{"compound": "bare TiO2(110) in the rutile structure", "system": "ordered monolayer of the alcohol C12H26O (R-OH → RO* + H*, R = dodecyl, H* on a surface anion), 2.61 molecules per square nanometre, with 1 in the computational cell", "method": "BEEF-vdW on rev-vdW-DF2 geometries", "remark": "this kind of calculation missed its lab check; sensitive to the slab's thickness; such changes were mostly too negative", "vacuum level shift ΔE_vac on coating, excluding band bending [eV]": -1.22}
{"compound": "bare tetragonal SrTiO3(001), SrO-ended", "system": "ordered monolayer of the alcohol C12H26O (R-OH → RO* + H*, R = dodecyl, H* on a surface anion), 3.3 molecules per square nanometre, with 1 in the computational cell", "method": "rev-vdW-DF2", "remark": "this kind of calculation missed its lab check; such changes were mostly too negative", "vacuum level shift ΔE_vac on coating, excluding band bending [eV]": 1.22}
{"compound": "bare (001)-oriented monoclinic ZrO2 surface", "system": "ordered monolayer of the thiol C18H38S (R-SH → RS* + H*, R = octadecyl, H* on a surface anion), 3.73 molecules per square nanometre, with 1 in the computational cell", "method": "BEEF-vdW on rev-vdW-DF2 geometries", "remark": "this kind of calculation missed its lab check; such changes were mostly too negative; the surface may rebuild to a lower form", "vacuum level shift ΔE_vac on coating, excluding band bending [eV]": -1.00}
{"compound": "bare Au(111)", "system": "ordered monolayer of the phosphonic acid C10H6F17O3P (R-PO(OH)2 → RPO3* + H2, R = 1H,1H,2H,2H-perfluorodecyl), 2.29 molecules per nm², 1 per cell", "method": "rev-vdW-DF2", "remark": "this kind of calculation missed its lab check; such changes were mostly too negative; without the herringbone reconstruction", "work-function modification Δϕ due to the coating [eV]": 1.62}
{"compound": "bare rutile SnO2(110)", "system": "ordered monolayer of the alcohol C10H5F17O (R-OH → RO* + H*, R = 1H,1H,2H,2H-perfluorodecyl, H* on a surface anion), 3.11 molecules per nm², 2 per cell", "method": "optB88-vdW on rev-vdW-DF2 geometries", "remark": "this kind of calculation missed its lab check; sensitive to the slab's thickness; such changes were mostly too negative", "vacuum level shift ΔE_vac on coating, excluding band bending [eV]": 0.09}
{"compound": "clean Ru(10-10)", "system": "ordered monolayer of the amine C6H7N (R-NH2 → RNH2*, R = phenyl), 4.36 molecules per square nanometre, with 2 in the computational cell", "method": "BEEF-vdW on rev-vdW-DF2 geometries", "remark": "this kind of calculation missed its lab check; such changes were mostly too negative", "work-function modification Δϕ due to the coating [eV]": -2.10}
{"compound": "bare NiAl(110)", "system": "ordered monolayer of the carboxylic acid C13H23F3O2 (R-COOH → RCOO* + ½ H2, R = 12,12,12-trifluorododecyl), 4.33 molecules per nm², 1 per cell", "method": "BEEF-vdW on rev-vdW-DF2 geometries", "remark": "this kind of calculation missed its lab check; such changes were mostly too negative", "work-function modification Δϕ due to the coating [eV]": -0.33}
{"compound": "uncoated W2N(001) in the tetragonal β-Mo2N structure type", "system": "ordered monolayer of the amine C4H11N (R-NH2 → RNH2*, R = butyl), 5.46 molecules per square nanometre, with 1 in the computational cell", "method": "BEEF-vdW on rev-vdW-DF2 geometries", "remark": "this kind of calculation missed its lab check; such changes were mostly too negative; its size may be too small, as electrons can leak through the layer", "work-function modification Δϕ due to the coating [eV]": -2.22}
{"compound": "clean Al(111)", "system": "ordered monolayer of the amine C8H19N (R-NH2 → RNH2*, R = octyl), 3.63 molecules per square nanometre, with 1 in the computational cell", "method": "rev-vdW-DF2", "remark": "this kind of calculation missed its lab check; such changes were mostly too negative; a thicker slab binds a little more weakly", "work-function modification Δϕ due to the coating [eV]": -2.40}
{"compound": "clean Cu(100)", "system": "ordered monolayer of the carboxylic acid C7H5F9O2 (R-COOH → RCOO* + ½ H2, R = 1H,1H,2H,2H-perfluorohexyl), 2.25 molecules per square nanometre, with 1 in the computational cell", "method": "optB88-vdW on rev-vdW-DF2 geometries", "remark": "this kind of calculation missed its lab check; such changes were mostly too negative; noisy by about 0.05 eV", "work-function modification Δϕ due to the coating [eV]": 0.03}
{"compound": "pristine α-Al2O3(0001)", "system": "ordered monolayer of the thiol C7H8S (R-SH → RS* + H*, R = benzyl, H* on a surface anion), 2.56 molecules per square nanometre, with 1 in the computational cell", "method": "optB88-vdW on rev-vdW-DF2 geometries", "remark": "this kind of calculation missed its lab check; such changes were mostly too negative", "vacuum level shift ΔE_vac on coating, excluding band bending [eV]": -0.94}
{"compound": "clean AlN(10-10)", "system": "ordered monolayer of the sulfonic acid C18H38O3S (R-SO3H → RSO3* + H*, R = octadecyl, H* on a surface anion), 2.59 molecules per square nanometre, with 2 in the computational cell", "method": "rev-vdW-DF2", "remark": "this kind of calculation missed its lab check; such changes were mostly too negative", "vacuum level shift ΔE_vac on coating, excluding band bending [eV]": -0.31}
{"compound": "clean Co(0001)", "system": "ordered monolayer of the alkyne C8H6 (R-C≡CH → RCC* + ½ H2, R = phenyl), 3.17 molecules per square nanometre, with 1 in the computational cell", "method": "BEEF-vdW on rev-vdW-DF2 geometries", "remark": "this kind of calculation missed its lab check; such changes were mostly too negative", "work-function modification Δϕ due to the coating [eV]": -1.04}
{"compound": "bare Nb(110)", "system": "ordered monolayer of the phosphonic acid C6H7O3P (R-PO(OH)2 → RPO3H* + ½ H2, R = phenyl), 3.72 molecules per nm², 2 per cell", "method": "optB88-vdW on rev-vdW-DF2 geometries", "remark": "this kind of calculation missed its lab check; such changes were mostly too negative; noisy by about 0.05 eV; a ring has leant over, and binds through its carbons; a proton has passed between the heads, so the equation gives their average form", "work-function modification Δϕ due to the coating [eV]": -1.15}
{"compound": "bare hexagonal La2O3(0001)", "system": "ordered monolayer of the phosphonic acid C18H39O3P (R-PO(OH)2 → RPO3H* + H*, R = octadecyl, H* on a surface anion), 4.99 molecules per square nanometre, with 2 in the computational cell", "method": "BEEF-vdW on rev-vdW-DF2 geometries", "remark": "this kind of calculation missed its lab check; such changes were mostly too negative; protons moved, so the layer isn't quite the equation's product; includes a rearrangement of the surface", "vacuum level shift ΔE_vac on coating, excluding band bending [eV]": 0.31}
{"compound": "clean RuAl(110)", "system": "ordered monolayer of the alcohol C12H26O (R-OH → RO* + ½ H2, R = dodecyl), 3.19 molecules per square nanometre, with 2 in the computational cell", "method": "r²SCAN+rVV10 on rev-vdW-DF2 geometries", "remark": "this kind of calculation missed its lab check; r2SCAN+rVV10's magnetism here may be an artefact; such changes were mostly too negative", "work-function modification Δϕ due to the coating [eV]": -1.69}
{"compound": "clean Ni(111)", "system": "ordered monolayer of the carboxylic acid C5H10O2 (R-COOH → RCOO* + ½ H2, R = butyl), 3.85 molecules per square nanometre, with 1 in the computational cell", "method": "optB88-vdW on rev-vdW-DF2 geometries", "remark": "this kind of calculation missed its lab check; such changes were mostly too negative; noisy by about 0.05 eV", "work-function modification Δϕ due to the coating [eV]": -1.32}
{"compound": "clean Pt(111)", "system": "ordered monolayer of the sulfonic acid C4H10O3S (R-SO3H → RSO3* + ½ H2, R = butyl), 4.28 molecules per square nanometre, with 2 in the computational cell", "method": "optB88-vdW on rev-vdW-DF2 geometries", "remark": "this kind of calculation missed its lab check; such changes were mostly too negative; noisy by about 0.05 eV; includes a rearrangement of the surface", "work-function modification Δϕ due to the coating [eV]": -1.31}
{"compound": "Si(111), with one OH on each top Si atom", "system": "ordered monolayer of the silanetriol C8H20O3Si (O-H* + R-Si(OH)3 → O-Si(OH)2R* + H2O, R = octyl), 3.13 molecules per nm², 2 per cell", "method": "rev-vdW-DF2", "remark": "this kind of calculation missed its lab check; such changes were mostly too negative; the silanes aren't cross-linked", "vacuum level shift ΔE_vac on coating, excluding band bending [eV]": 0.28}
{"compound": "bare Ta(110)", "system": "ordered monolayer of the carboxylic acid C7HF5O2 (R-COOH → RCOO* + ½ H2, R = pentafluorophenyl), 3.72 molecules per nm², 2 per cell", "method": "rev-vdW-DF2", "remark": "this kind of calculation missed its lab check; such changes were mostly too negative; a carboxylate has bent over, and binds through its carbon too", "work-function modification Δϕ due to the coating [eV]": 0.09}
{"compound": "bare Rh(111)", "system": "ordered monolayer of the amine C10H6F17N (R-NH2 → RNH2*, R = 1H,1H,2H,2H-perfluorodecyl), 3.22 molecules per nm², 2 per cell", "method": "rev-vdW-DF2", "remark": "this kind of calculation missed its lab check; such changes were mostly too negative", "work-function modification Δϕ due to the coating [eV]": -1.07}
{"compound": "bare Ag(111)", "system": "ordered monolayer of the phosphonic acid C11H23O3P (R-PO(OH)2 → RPO3H* + ½ H2, R = undec-10-enyl), 3.97 molecules per nm², 2 per cell", "method": "BEEF-vdW on rev-vdW-DF2 geometries", "remark": "this kind of calculation missed its lab check; such changes were mostly too negative", "work-function modification Δϕ due to the coating [eV]": -0.04}
{"compound": "clean Ir(111)", "system": "ordered monolayer of the thiol C12H23F3S (R-SH → RS* + ½ H2, R = 12,12,12-trifluorododecyl), 3.14 molecules per square nanometre, with 1 in the computational cell", "method": "rev-vdW-DF2", "remark": "this kind of calculation missed its lab check; such changes were mostly too negative", "work-function modification Δϕ due to the coating [eV]": -0.67}
{"compound": "H-saturated diamond(111) with a single H bonded to each surface C atom", "system": "ordered monolayer of the alkene C6H12 (C-H* + R-CH=CH2 → C-CH2CH2R*, R = butyl), 5.21 molecules per square nanometre, with 2 in the computational cell", "method": "rev-vdW-DF2", "remark": "this kind of calculation missed its lab check; such changes were mostly too negative", "vacuum level shift ΔE_vac on coating, excluding band bending [eV]": -0.46}
{"compound": "bare wurtzite ZnO(10-10)", "system": "ordered monolayer of the thiol C11H24OS (R-SH → RS* + H*, R = 11-hydroxyundecyl, H* on a surface anion), 2.98 molecules per square nanometre, with 1 in the computational cell", "method": "optB88-vdW on rev-vdW-DF2 geometries", "remark": "this kind of calculation missed its lab check; such changes were mostly too negative", "vacuum level shift ΔE_vac on coating, excluding band bending [eV]": -1.73}